Simulation summary

amorphous In-Ga-Zn oxide (In:Ga:Zn = 1:4:1), O atom (neighbours Ga at 1.86 Å (which has 4 O), Ga at 1.88 Å (4 O), Ga at 1.89 Å (5 O)), defect-free, quenched sample 4, 1 eV broadening, energy scale calibrated to ZnO's measured peak by r2SCAN with a full core hole (remark: such values missed their lab check; a learned potential made the glass) → leading-edge position of the O K-edge XAS at σ<sub>abs</sub> = 0.25 Mb 532.98 eV, O K-edge XAS intensity-weighted average energy (IWAE, 528–548 eV) 538.81 eV, location of the 1st of 2 maxima in the O K-edge absorption cross-section 534.7 eV, position of the 2nd of 2 oxygen K-edge absorption peaks 538.2 eV
Ti<sub>2</sub>N (No. 136), Fe-for-N substitution (FeN) by optB86b-vdW on r2SCAN geometries (remark: not checked against measurements) → Fe impurity formation energy, referenced to bulk Fe and N<sub>2</sub> 6.25 eV
ordered In<sub>0.25</sub>Al<sub>0.75</sub>As (No. 215), interstitial Cu atom (Cu<sub>i</sub>), ordered alloy by hybrid DFT (HSE06) → shortest Cu–Al bond length, q = 0 2.46 Å, shortest Cu–Al bond length, q = -1 2.43 Å
amorphous In-Ga-Zn-O (In:Ga:Zn = 2:3:1), O atom (bonded to 2 In, 1 Ga and 1 Zn; 3.08 Å from the defect) at an O vacancy (charge 0; the missing O was bonded to 1 In and 2 Ga; nearest metals In at 1.6 Å, Ga at 1.8 Å, Ga at 2.1 Å, In at 2.9 Å and In at 3.6 Å) by HSE06 on r2SCAN geometries (remark: such values missed their lab check; a learned potential made the glass; the sign means little, as η is near 1) → ¹⁷O C_Q 2.40 MHz
pristine Al(111), ordered monolayer of the sulfonic acid C10H5F17O3S (R-SO3H → RSO3* + ½ H2, R = 1H,1H,2H,2H-perfluorodecyl), 1-molecule cell, 3.63 molecules/nm² by r2SCAN+rVV10 on rev-vdW-DF2 geometries (remark: not checked against measurements) → WF of the uncoated surface 4.17 eV
O vacancy with 2 N in place of 2 O beside it near the interface of amorphous HfO2 on monolayer WSe2, z = 2.0 Å into amorphous HfO<sub>2</sub>, with z = 0 at interface 1 by HSE06+D3(BJ) (remark: one site in one model; the defect moves or rebonds away from this site) → total spin magnetic moment (q = +1) 1 μ_B, maximum Hirshfeld spin moment on a single atom (N), charge state +1 0.60 μ_B
a-SiO<sub>2</sub> slab with a surface OH concentration of 4.1 per nm², reaction O-H* + O-Zr(OH)3* → (O)2Zr(OH)2* + H2O (condensation; following O-H* + ZrCl4 → O-ZrCl3* + HCl and then O-ZrCl3* + H2O → O-ZrCl2(OH)* + HCl and then O-ZrCl2(OH)* + H2O → O-ZrCl(OH)2* + HCl and then O-ZrCl(OH)2* + H2O → O-Zr(OH)3* + HCl; the grafted Zr is bonded to one O and one OH of the surface), simulation cell of area 1.45 nm² by transition-state theory on r2SCAN+rVV10 (remark: not checked against measurements; may be largely strain; one patch of a glass that a learned potential made; the products lie above the transition state) → barrier-crossing rate constant at 100 °C expressed as log10(k/s⁻¹) 8.4, barrier-crossing rate constant at 200 °C expressed as log10(k/s⁻¹) 9.3, barrier-crossing rate constant at 300 °C expressed as log10(k/s⁻¹) 9.9, barrier-crossing rate constant at 400 °C expressed as log10(k/s⁻¹) 10.3
the reaction Cu(P(CH3)3)(Cp)* → Cu(Cp)* + P(CH3)3* on Al-terminated θ-CuAl2(001) precovered with 21.9 Cu per nm², 1.83 nm² cell by harmonic transition-state theory on rev-vdW-DF2 (remark: this method missed its lab check on clean surfaces' barriers; an adsorbate's ring lies on the surface, and has nearly left its metal; it may split as it lands; the layer has a lower arrangement that the search missed; the layer is metastable; may be too fast, as any rise to the separated fragments isn't counted) → log10 k<sub>f</sub>(200 °C) in s⁻¹ 10.4, log10 k<sub>f</sub>(300 °C) in s⁻¹ 10.7, log10 k<sub>f</sub>(400 °C) in s⁻¹ 10.9
4H-SiC, interstitial As atom (As<sub>i</sub>), 4H, neutral charge state, 1 unpaired e⁻ by HSE06 (partly with r2SCAN force constants) + T-matrix (remark: not checked against measurements; leaves out scattering by the defect's spin or reorientation; from a small supercell, whose images affect the defect strongly) → f<sub>res</sub>,min from the phonon scattering phase shifts, sharp or broad resonance 4.7 THz
HfO<sub>2</sub>/Ge(001), Ge dangling bond (backed by three Ge) with added F (charge 0; 0.1 Å into the amorphous HfO2 from the interface; nearest its centre are F at 0.9 Å, Ge at 0.9 Å and Ge at 2.6 Å) in a stack by PBEsol on HSE06 geometries (remark: atoms' shifts narrowly missed their lab check; one small model of the interface; includes a wider rearrangement of the stack; atoms move off their sites) → initial-state Ge 2p XPS shift produced by the defect at a single atomic site 0.9 Å from its center 0.12 eV, initial-state Ge 2p XPS shift produced by the defect at a single atomic site 2.6 Å from its center -0.16 eV, initial-state Ge 2p XPS shift produced by the defect at a single atomic site 2.7 Å from its center -0.22 eV, initial-state Ge 2p XPS shift produced by the defect at a single atomic site 2.9 Å from its center -0.20 eV, initial-state O 1s XPS shift produced by the defect at a single atomic site 3.1 Å from its center 0.12 eV, defect-induced O 1s core-level binding energy shift (initial-state approximation, single atom at 3.2 Å from the defect centre, lower-valued of 2 groups there) -0.18 eV
monoclinic HfO<sub>2</sub> (No. 14), Se-for-O substitution (SeO), charge -1, spin 1/2, on the O site with 3 Hf at a mean 2.08 Å, about C1 symmetry, nucleus: Hf with 7 O at 2.05 to 2.24 Å, 3.48 Å from the atom with the most spin by r2SCAN on HSE06 geometries → integrated spin magnetization in the atom's Voronoi volume 0.015 electrons
Ruddlesden-Popper Sr<sub>5</sub>Ti<sub>4</sub>O<sub>13</sub> with 2 Sr replaced by Ca per 2 formula units, lowest arrangement found, stress-free, space group Cc, the ideal Ruddlesden-Popper cell's axes a ≤ b by DFT (LDA) (remark: not checked against measurements; the cell is polar, so this may be a frozen ferroelectric's response; includes local shifts around the defects) → ionic polarization P<sub>ion</sub> (nominal charges) 6.1 μC/cm²
InF<sub>3</sub>(01-12) surface, ligand transfer F* + Zn(CH3)2 → CH3* + ZnF(CH3), which hands CH3 to a top In atom (originally bonded to 6 F), cell area 1.17 nm² by ωB97M-V//r2SCAN+rVV10 (remark: r2SCAN+rVV10 missed its lab check on barriers; a barrierless path may exist; a lower path may exist; the saddle may be that of another motion) → ΔE‡ relative to the adsorbed state 0.00 eV, E<sub>TS</sub> relative to the separated reactants -0.36 eV, activation energy of the reverse reaction, measured from the adsorbed products 0.94 eV
amorphous In-Zn oxide (In:Zn = 1:1), O atom (bonded to 1 In and 2 Zn; 3.20 Å from the defect) at interstitial H (charge -1; as H on metal; nearest metals In at 1.8 Å, Zn at 2.6 Å, In at 3.1 Å, Zn at 3.1 Å and Zn at 3.1 Å) by DFT (r2SCAN) (remark: such values missed their lab check; a learned potential made the glass; usually not the lowest form at this charge) → ¹⁷O C_Q 5.14 MHz, EFG tensor asymmetry 0.57
luzonite-type Ga<sub>0.75</sub>Al<sub>0.25</sub>As, interstitial Ni atom (Ni<sub>i</sub>), chemically ordered alloy, elemental reservoirs (Δμ<sub>i</sub> = 0 for all species) by hybrid DFT (HSE06) (remark: a lower state may be missing; a hybrid suits this metal reservoir poorly; not checked against measurements) → defect formation energy E^f for a mid-gap Fermi level 1.28 eV, most stable charge state with the Fermi level at midgap 0.00 e, ΔE<sub>f</sub>(q = +1) with the Fermi energy at the VBM 0.54 eV, ΔE<sub>f</sub>(q = 0) with the Fermi energy at the VBM 1.28 eV
bare Ir(111) surface, band of the symmetric C-H stretch of CH2 bonded to C and Zn (one mode per cell) at the reacting site before the step ZnEt* → Zn* + Et* (earlier: ZnEt2 dissociates at its bond to Et), simulation cell of 1.0 nm² by r2SCAN+rVV10 (remark: noisy force constants) → bond-parallel Cartesian force constant k<sub>∥</sub> between the two bonded atoms 29.6 eV/Å²
dissociation of adsorbed Nb(CH<sub>3</sub>)<sub>3</sub>Cl<sub>2</sub> into adsorbed Nb(CH<sub>2</sub>)(CH<sub>3</sub>)<sub>2</sub>Cl<sub>2</sub> and H on the I-covered, Si-terminated NbSi<sub>2</sub>(10-12) surface (5.2 I nm⁻²), A = 1.53 nm² by RPBE//rev-vdW-DF2 → transition-state energy relative to the gas-phase reactant 2.14 eV
a regular Ga-O bond near the interface of Al2SiO5 on GaN(0001), 0.1 Å into the amorphous Al2SiO5 from interface 1, the Ga face, (0001), of GaN against Al2SiO5, total charge 0, reaction: Ga-O + H2 → Ga-H + H-O by r2SCAN+rVV10 (remark: one path at one site in one model; the products have a lower arrangement; not checked against measurements) → relative energy of the final state (zero: separated neutral site and H<sub>2</sub> gas molecule) 1.76 eV
amorphous HfO<sub>2</sub> film on a monolayer of MoS<sub>2</sub>, Hf atom (bonded to 6 O at 1.96 to 2.30 Å; 1.9 Å from the defect's centre; 2.2 Å into the amorphous HfO2 from the interface) at an O vacancy (charge +2; 1.1 Å into the amorphous HfO2 from the interface) in a stack by HSE06 on HSE06+D3(BJ) geometries (remark: one small model of the interface; the defect has rebonded away from its first site) → IAO-derived net atomic charge q(Hf) in the ground state 1.61 e
elementary step Si<sub>3</sub>H<sub>8</sub>(ads) + F(ads) → SiH<sub>3</sub>SiH<sub>2</sub>SiH<sub>2</sub>(ads) + HF(ads) on tetragonal WSi<sub>2</sub>(112) (Si termination) precovered with 14.5 F nm⁻², A = 1.24 nm² by rev-vdW-DF2 (remark: this method missed its lab check on clean surfaces' barriers; the surface itself rearranges; the layer rearranges into a lower form than its reference; the layer rearranges into a higher form than its reference, and a lower one may exist; the layer has a lower arrangement that the search missed; may include a further rebuilding of the surface) → reverse reaction barrier with respect to separately adsorbed products 1.83 eV
amorphous gallium zinc oxide with an atomic Ga:Zn ratio of 5:1, Zn atom (bonded to 4 O; 3.69 Å from the defect) at an O vacancy (charge +2; the missing O was bonded to 2 Ga and 1 Zn; nearest metals Ga at 2.0 Å, Ga at 2.1 Å, Zn at 2.5 Å, Ga at 3.6 Å and Zn at 3.7 Å) by HSE06 on r2SCAN geometries (remark: such values missed their lab check; a learned potential made the glass) → ⁶⁷Zn NMR quadrupolar coupling parameter C_Q 45.6 MHz
low-density a-InGaZnO<sub>4</sub> (ρ = 5.53 g/cm³), In atom (neighbours O at 2.08, 2.16, 2.21, 2.25, 2.25 and 2.35 Å; nearest metal Ga at 3.09 Å; 4.0 Å from the defect) at an O vacancy with one H 2.1 Å away (charge 0; as H on metal; the missing O was bonded to 2 In and 1 Zn; the metals nearest to the vacant site are In at 2.1 Å, In at 2.1 Å, Zn at 2.4 Å, Zn at 3.6 Å and Zn at 3.6 Å) by HSE06 on r2SCAN geometries (remark: not checked against measurements; a learned potential made the glass; the structure isn't a minimum in HSE06; it may ionize in a larger cell; this method's Ga and In couplings were 30 to 70% too small in two measured radicals; the isotropic part lacks core polarization; this form is never the stable one in HSE06) → Fermi contact term for ¹¹⁵In 64.4 MHz, smallest-magnitude principal value of the ¹¹⁵In hyperfine tensor 64.3 MHz, middle eigenvalue of the In-115 hyperfine matrix (ordered by magnitude) 64.4 MHz, A<sub>max</sub>(¹¹⁵In) (hyperfine principal value of largest magnitude) 64.6 MHz
elementary step CH<sub>3</sub>OH* ⟶ CH<sub>3</sub>O* + H* on a Ru(10-15) surface precovered with trimethylenemethane, C(CH2)3, at 2.2 nm⁻², 1.35 nm² cell, tmm: trimethylenemethane by optB88-vdW//rev-vdW-DF2 (remark: the same calculation in rev-vdW-DF2 missed its lab check on clean surfaces' barriers; the layer has a lower arrangement that the search missed; counts from the reactant's rearranged layer; the top may be too high, as its layer is in a higher form than the reactant's; the search may have missed a lower arrangement of the layer; any barrier to entering the layer is left out) → transition-state energy relative to the gas-phase reactant -0.38 eV
Aurivillius-phase SrBi<sub>2</sub>Ta<sub>2</sub>O<sub>9</sub> (No. 36), Er-for-Ta substitution (ErTa), chemical potentials referenced to the elemental phases by r2SCAN with HSE06 band edges (remark: the guest's 4f shell is frozen; not checked against measurements) → defect formation energy E^f for a mid-gap Fermi level 2.05 eV, most stable charge state with the Fermi level at midgap -2 e
NbAl<sub>3</sub> (No. 139), Ni-for-Al substitution (NiAl), lowest of the nonequivalent sites, elemental-reference or zero-vacancy-energy bounds for the rich limits, equilibrium with other compounds disregarded by DFT (r2SCAN) (remark: not checked against measurements) → dissolution energy of Ni from bulk Ni (Nb-rich) -0.03 eV, dissolution energy of Ni from bulk Ni (Al-rich) 0.61 eV
Ni<sub>2</sub>Al<sub>3</sub> (No. 164), Mn-for-Ni substitution (MnNi) by DFT (r2SCAN) (remark: not checked against measurements) → solution energy of Mn relative to bulk Mn and bulk Ni 1.73 eV
amorphous In-Ga-Zn-O (In:Ga:Zn = 5:1:6), Zn atom (bonded to 4 O; 3.92 Å from the defect) at an O vacancy with one H 3.2 Å away (charge -1; as H on metal; the missing O was bonded to 1 In, 1 Ga and 1 Zn; the metals nearest to the vacant site are In at 1.7 Å, In at 2.0 Å, In at 2.3 Å, Zn at 2.3 Å and Zn at 3.7 Å) by DFT (r2SCAN) (remark: not checked against measurements; a learned potential made the glass; the structure isn't a minimum in HSE06; metals trap two of the electrons, and in HSE06 such forms are almost never as stable as charge +1; without the cell's charged background, about 0.2 eV higher per unit of positive charge; with the core hole its sign may differ) → initial-state contribution to the Zn 1s binding energy shift from the average over Zn atoms in the defect-free film 0.04 eV, initial-state Zn 1s core-level shift (CLS) from the same atom's binding energy in the pristine structure -0.07 eV
gas-phase oxidative-addition pathway from Ru(CO)<sub>3</sub> + GeH<sub>4</sub> to RuH(GeH<sub>3</sub>)(CO)<sub>3</sub> by PW6B95-D3(BJ)//ωB97X-D3(BJ) (remark: the same calculation in ωB97M-V missed its lab check on transition metals' reaction enthalpies) → H(products) − H(reactants) at 298 K -155.0 kJ mol⁻¹
the aqueous cleavage of the Si-O bond of Si(CH2NH2)(OH)2-OSiH3 (a cluster model of a low-k film or a silane's monolayer) by H3PO4, 3 further explicit waters, etchant at 1 mol/L, associative path by PBE0-D3(BJ)/SMD//B3LYP-D4 (remark: this method missed its lab check) → free energy of the pre-reaction complex with respect to the isolated reactants at 25 °C -50.2 kJ mol⁻¹, ΔG‡(TS1) vs. separated reactants (Si–O formation, 25 °C) -15.1 kJ mol⁻¹, Gibbs energy of the addition intermediate at 25 °C measured from the isolated reactants -24.0 kJ mol⁻¹, free energy of the second transition state (Si–O bond breaking and hydrogen transfer) with respect to the isolated reactants at 25 °C 2.8 kJ mol⁻¹, ΔG of the product complex vs. separated reactants (25 °C) -42.2 kJ mol⁻¹
the gas-phase ligand exchange TaH(CH3)2Cl2 + SiH4 → TaH2(CH3)Cl2 + SiH3CH3 by transition-state theory with Eckart tunneling on PW6B95-D3(BJ)//ωB97X-D3(BJ) (remark: not checked against measurements) → decadic logarithm of the reaction rate constant in cm³ per molecule per second at 100 °C in the high-pressure limit -26.5, decadic logarithm of the reaction rate constant in cm³ per molecule per second at 200 °C in the high-pressure limit -24.0, decadic logarithm of the reaction rate constant in cm³ per molecule per second at 300 °C in the high-pressure limit -22.3, decadic logarithm of the reaction rate constant in cm³ per molecule per second at 400 °C in the high-pressure limit -21.0
TaC (No. 225), unsupported (111) film with a thickness of 0.39 nm, made, 3 atomic layers, symmetric Ta termination by PBEsol on rescaled r2SCAN geometries → N(E<sub>F</sub>) 0.886 states/(eV atom)
the aqueous cleavage of the Zr-O bond of Zr(OH)3-OZr(OH)3 (a cluster model of ZrO2) by acetic acid, 3 further explicit waters, etchant at 1 mol/L, a path on which the metal first binds the new group by ωB97M-V/SMD//B3LYP-D4 (remark: this method missed its lab check; the metal has fewer neighbors than in many solids, so may react far more easily than its film; the metal may hold too few waters; ωB97M-V's barriers on metals are below measured ones; forms with a further bridge, which can be much lower, were left out) → gas-phase electronic energy component of the Gibbs free energy of activation at 25 °C 43.7 kJ mol⁻¹, continuum solvation contribution to ΔG‡ at 25 °C -0.8 kJ mol⁻¹, zero-point energy contribution to the Gibbs free energy of activation at 25 °C 0.2 kJ mol⁻¹, thermal enthalpy part of the Gibbs energy barrier at 25 °C -4.9 kJ mol⁻¹, −TΔS contribution to ΔG‡ at 25 °C 11.6 kJ mol⁻¹